First-principles data

With LAK with a full core hole on r2SCAN geometries, we obtain for an O atom (neighbours Zn at 1.91 Å (which has 4 O), Zn at 1.97 Å (5 O), Zn at 2.05 Å (5 O), In at 2.06 Å (5 O)) in amorphous In-Ga-Zn oxide (In:Ga:Zn = 5:1:6) (defect-free, quenched sample 5, 1 eV broadening, energy scale calibrated to ZnO's measured peak) (remark: such values missed their lab check; a learned potential made the glass) an onset of the O K-edge absorption (where the cross-section reaches 0.25 Mb) of 531.87 eV, a centroid of the O K-edge absorption (over 528 to 548 eV) of 538.66 eV, a peak energy of the O K-edge absorption (1st of 2 peaks) of 535.3 eV and a peak energy of the O K-edge absorption (2nd of 2 peaks) of 537.3 eV.